DFT results

formula & symmetry & method & result \\
\hline
Ir$_2$GaBiS$_6$ & P2$_1$/m & r²SCAN & bulk modulus K 63 GPa \\
Ni$_3$Ti$_4$Sc$_2$N$_3$ & C2/c & r²SCAN & (ρλ)_max (worst transport axis) 29.2 ×10⁻¹⁶ Ω m² \\
Ir$_2$ScY & Fm$\bar{3}$m & r²SCAN & lightness in the CIE L*a*b* color space 78; colour parameter a* 3; b* value 30; C* value in CIELAB color space 30 \\
Ti$_2$ZnCaO$_6$ & C2/c & HSE & computed minimum direct band gap 5.18 eV; computed fundamental gap including spin–orbit effects 5.15 eV \\
TiNiPdIn & F-43m & r²SCAN & bare conduction-electron plasma energy E$_p$ 3.90 eV; first (lowest) plasmon energy 13.34 eV; solar absorptivity of the opaque material 46 %; T$_{vis}$ of a 10 nm film 23 %; avg. Im ε$_{inter}$ for λ from 800 to 2500 nm 29 \\
IrIn2Sn & Cmcm & r²SCAN & first-neighbor distance r(Ir–Sn) 2.77 Å; first-neighbor distance r(Ir–In) 2.80 Å \\
VW7 & R-3m & r²SCAN & mean atomic volume 15.6 Å³/atom \\
W3Mo & Immm & r²SCAN & E$_{form}$ 0.00 eV per atom \\
ZnTa$_3$ & P4/mmm & r²SCAN & spectral reflectance R(λ) at 450 nm 51 %; spectral reflectance R(λ) at 550 nm 55 %; spectral reflectance R(λ) at 633 nm 60 %; spectral reflectance R(λ) at 650 nm 61 % \\
vacancy-ordered double perovskite HfCs$_2$I$_6$ & - & r2SCAN+rVV10 & energy above the convex hull 0.0 meV per atom; atomisation energy per atom 3.34 eV per atom; density ρ 5.16 g/cm3; ΔE$_f$ with SOC -1.444 eV per atom \\
Al$_2$RhSr$_2$ & R$\bar{3}$m & r²SCAN & mean atomic volume 30.4 Å³/atom \\
Zn$_3$Au$_4$Sc$_2$ & C2/m & r²SCAN & mean atoms-in-molecules (AIM) basin volume for Sc 10.8 Å³; mean atoms-in-molecules (AIM) basin volume for Au 23.3 Å³; mean atoms-in-molecules (AIM) basin volume for Zn 14.1 Å³ \\
CuRhHf$_4$ & P4/mmm & r²SCAN & (ρλ)_max (worst transport axis) 27.1 ×10⁻¹⁶ Ω m² \\
ordered TlIn$_{0.5}$Al$_{0.5}$Se$_2$ & C2 & r2SCAN+rVV10 & hole effective mass at 18° from the normal to the bc plane 0.52 m0; hole effective mass at 18° from the c axis 0.77 m0; b-axis hole effective mass 0.85 m0 \\
Ga$_4$AgMg$_5$ & P4/mmm & r²SCAN & σ$_{abs}$/V for a small spherical nanoparticle in water at λ = 400–700 nm 11 μm²/μm³; σ$_{abs}$/V for a small spherical nanoparticle in water at λ = 700–1350 nm 0.74 μm²/μm³ \\
LiAg2Al & Fm-3m & r²SCAN & stiffness matrix element C$_{11}$ 105 GPa; stiffness matrix element C$_{12}$ 71.0 GPa; stiffness matrix element C$_{44}$ 61.1 GPa \\
Rh$_2$LaO$_6$ & P$\bar{3}$1m & r²SCAN & number of 5d electrons per lanthanum atom in filled states 1.0; centre of gravity of the occupied La 5d states with respect to the top of the valence band -3.89 eV; number of 4f electrons per lanthanum atom in filled states 0.2; centre of gravity of the occupied La 4f states with respect to the top of the valence band -2.65 eV; number of 4d electrons per rhodium atom in filled states 6.8; centre of gravity of the occupied Rh 4d states with respect to the top of the valence band -3.74 eV \\
Au$_2$CaGe & Pnma & r²SCAN & spectral reflectance R(λ) at 450 nm 53 %; spectral reflectance R(λ) at 550 nm 45 %; spectral reflectance R(λ) at 633 nm 43 %; spectral reflectance R(λ) at 650 nm 45 % \\
Ta5Ge3B & P63/mcm & r²SCAN & plasma energy ħω_p 3.70 eV; r.m.s. Fermi speed 4.30 ×10⁵ m/s; interconnect figure of merit ρλ 16.5 ×10⁻¹⁶ Ω m²; plasma frequency along the direction where it is lowest 3.40 eV; highest plasma frequency ω$_p$ in any direction 4.22 eV; resistivity–mean free path product along the best axis 12.9 ×10⁻¹⁶ Ω m² \\
GaInZn$_2$O$_5$ & Cm & r²SCAN & m*$_{DOS}$ (electrons) 0.24 m0; conduction band effective density of states N$_c$ at 300 K 2.9e+18 cm^-3; splitting between the lowest and second-lowest conduction bands 0.48 eV; valence-band hole effective mass 47 m0; m$_{dh}$* 14 m0; effective density of states at the valence band edge at 300 K 1.3e+21 cm^-3 \\
Cu$_2$YSi$_2$ & I4/mmm & r²SCAN & ε″ (interband, 3 eV) 15; ε″ (interband, 5 eV) 9.2 \\
MnCaO$_3$ & Pnma & r2SCAN+U & b-axis hole effective mass 5.6 m0; hole effective mass along a 5.8 m0; hole effective mass along [001] 7.6 m0 \\
Rb2ReI2Br4 & I4/m & r2SCAN+rVV10 & number of 4p electrons per rubidium atom in filled states 6.0; centre of gravity of the occupied Rb 4p states with respect to the top of the valence band -10.01 eV; number of 5d electrons per rhenium atom in filled states 5.2; centre of gravity of the occupied Re 5d states with respect to the top of the valence band -2.69 eV; number of 5p electrons per iodine atom in filled states 5.4; centre of gravity of the occupied I 5p states with respect to the top of the valence band -1.62 eV \\
C7H7N5O2S & P-1 & r2SCAN+rVV10 & energy above the convex hull 310 meV per atom; atomisation energy per atom 4.77 eV per atom; density ρ 1.66 g/cm3 \\